DFT results

Task: estimate the r2SCAN+rVV10 result for ordered Y2AsTe0.5Se0.5 (space group P2/m).
Answer: worst-axis resistivity scaling figure of merit ρ_0 × λ 27.0 ×10⁻¹⁶ Ω m²

Q: What does r2SCAN meta-GGA give for Au4ZnAl2 (space group Pbam)?
A: The worst-axis resistivity scaling figure of merit ρ_0 × λ is 15.2 ×10⁻¹⁶ Ω m².

Task: estimate the r2SCAN meta-GGA result for TiVFe (space group Cmcm).
Answer: worst-axis resistivity scaling figure of merit ρ_0 × λ 21.0 ×10⁻¹⁶ Ω m²

Q: What does r2SCAN meta-GGA give for Sc2CuIn8 (space group P4/mmm)?
A: The worst-axis resistivity scaling figure of merit ρ_0 × λ is 22.3 ×10⁻¹⁶ Ω m².

Q: What does r2SCAN meta-GGA give for FeNiIr2 (space group I-4m2)?
A: The worst-axis resistivity scaling figure of merit ρ_0 × λ is 12.1 ×10⁻¹⁶ Ω m² and the spin polarization of the current is 23 %.

Task: estimate the r2SCAN meta-GGA result for Ba4NiZn3 (space group Pmm2).
Answer: worst-axis resistivity scaling figure of merit ρ_0 × λ 44.1 ×10⁻¹⁶ Ω m²

Q: What does r2SCAN meta-GGA give for Ba2InGe2 (space group C2/m)?
A: The worst-axis resistivity scaling figure of merit ρ_0 × λ is 49.6 ×10⁻¹⁶ Ω m².

Task: estimate the r2SCAN meta-GGA result for Ba2Au3Zn4Sn (space group P-4m2).
Answer: worst-axis resistivity scaling figure of merit ρ_0 × λ 47.9 ×10⁻¹⁶ Ω m²

Q: What does r2SCAN meta-GGA give for La2Cu4InGe3 (space group P-4m2)?
A: The worst-axis resistivity scaling figure of merit ρ_0 × λ is 26.6 ×10⁻¹⁶ Ω m².

Q: What does r2SCAN meta-GGA give for Ni3Al (space group Pmmn)?
A: The worst-axis resistivity scaling figure of merit ρ_0 × λ is 16.8 ×10⁻¹⁶ Ω m².

Task: estimate the r2SCAN meta-GGA result for Sc3Ni4Al2 (space group C2/m).
Answer: worst-axis resistivity scaling figure of merit ρ_0 × λ 23.9 ×10⁻¹⁶ Ω m²

Task: estimate the r2SCAN meta-GGA result for La2Pt4Ga3P (space group P-4m2).
Answer: worst-axis resistivity scaling figure of merit ρ_0 × λ 83.2 ×10⁻¹⁶ Ω m²

Q: What does r2SCAN meta-GGA give for Sr6Ag2N (space group P2_1/c)?
A: The worst-axis resistivity scaling figure of merit ρ_0 × λ is 40.7 ×10⁻¹⁶ Ω m².

Q: What does r2SCAN meta-GGA give for Mg2MnPt9 (space group P4/mmm)?
A: The worst-axis resistivity scaling figure of merit ρ_0 × λ is 10.8 ×10⁻¹⁶ Ω m² and the spin polarization of the current is -6 %.

Task: estimate the r2SCAN meta-GGA result for NaMnZrS3 (space group Cmcm).
Answer: worst-axis resistivity scaling figure of merit ρ_0 × λ 400 ×10⁻¹⁶ Ω m² and spin polarization of the current -100 %

Task: estimate the r2SCAN meta-GGA result for Ag3GeF8 (space group C222).
Answer: worst-axis resistivity scaling figure of merit ρ_0 × λ 607 ×10⁻¹⁶ Ω m² and spin polarization of the current -99 %

Task: estimate the r2SCAN meta-GGA result for Y4Ga2O (space group P2_1/m).
Answer: worst-axis resistivity scaling figure of merit ρ_0 × λ 79.4 ×10⁻¹⁶ Ω m² and spin polarization of the current 6 %

Task: estimate the r2SCAN meta-GGA result for ordered Mg3In0.8Ga0.2 (space group P4/mmm).
Answer: worst-axis resistivity scaling figure of merit ρ_0 × λ 11.8 ×10⁻¹⁶ Ω m²

Q: What does r2SCAN meta-GGA give for YRh5Sn2 (space group Immm)?
A: The worst-axis resistivity scaling figure of merit ρ_0 × λ is 19.0 ×10⁻¹⁶ Ω m² and the spin polarization of the current is 11 %.

Task: estimate the r2SCAN meta-GGA result for ScCoSi2 (space group Cmcm).
Answer: worst-axis resistivity scaling figure of merit ρ_0 × λ 31.7 ×10⁻¹⁶ Ω m²

Q: What does r2SCAN meta-GGA give for Sr2Zn3Al4Ge (space group P-4m2)?
A: The worst-axis resistivity scaling figure of merit ρ_0 × λ is 32.4 ×10⁻¹⁶ Ω m².

Task: estimate the r2SCAN meta-GGA result for ZrPd3Ge2 (space group Pmc2_1).
Answer: worst-axis resistivity scaling figure of merit ρ_0 × λ 25.9 ×10⁻¹⁶ Ω m²

Task: estimate the r2SCAN meta-GGA result for Sc2CrRh5B2 (space group P4/mbm).
Answer: worst-axis resistivity scaling figure of merit ρ_0 × λ 45.3 ×10⁻¹⁶ Ω m²

Task: estimate the r2SCAN meta-GGA result for BaAg2In2 (space group I4/mmm).
Answer: worst-axis resistivity scaling figure of merit ρ_0 × λ 20.8 ×10⁻¹⁶ Ω m²

Task: estimate the r2SCAN meta-GGA result for La8Al2Ge (space group C2/m).
Answer: worst-axis resistivity scaling figure of merit ρ_0 × λ 40.5 ×10⁻¹⁶ Ω m²

Task: estimate the r2SCAN meta-GGA result for Sc2HfNbN4 (space group P2/m).
Answer: worst-axis resistivity scaling figure of merit ρ_0 × λ 13.9 ×10⁻¹⁶ Ω m²

Q: What does r2SCAN meta-GGA give for Ti3Rh2Zn3 (space group P-62m)?
A: The worst-axis resistivity scaling figure of merit ρ_0 × λ is 19.6 ×10⁻¹⁶ Ω m².

Q: What does r2SCAN meta-GGA give for FeRh5Zn4 (space group P4/mmm)?
A: The worst-axis resistivity scaling figure of merit ρ_0 × λ is 21.3 ×10⁻¹⁶ Ω m² and the spin polarization of the current is 18 %.

Task: estimate the r2SCAN meta-GGA result for Zr4RhPd3 (space group Pm).
Answer: worst-axis resistivity scaling figure of merit ρ_0 × λ 21.0 ×10⁻¹⁶ Ω m²

Task: estimate the r2SCAN meta-GGA result for BaNi5 (space group P6/mmm).
Answer: worst-axis resistivity scaling figure of merit ρ_0 × λ 14.3 ×10⁻¹⁶ Ω m² and spin polarization of the current 7 %

Task: estimate the r2SCAN meta-GGA result for Ba2Cu6P3 (space group P-62m).
Answer: worst-axis resistivity scaling figure of merit ρ_0 × λ 184 ×10⁻¹⁶ Ω m²

Q: What does r2SCAN meta-GGA give for La8CuAu2 (space group C2/m)?
A: The worst-axis resistivity scaling figure of merit ρ_0 × λ is 26.7 ×10⁻¹⁶ Ω m².